Calculated properties

Crystal	Symmetry	System	Method	Theoretical band gap [eV]
MgSn3O4	I4mm	+1.2% shear strain between [110] and [001]	r2SCAN+rVV10	1.06